Calculated properties

crystal  space group  theory  remark  alloy formation enthalpy from the Pm-3m parent compounds BaWO3 and PbWO3 [meV per atom]
BaPbW2O6  Fm-3m  AM05  doubtful: the cell and its end members may not have kept one structure  1.852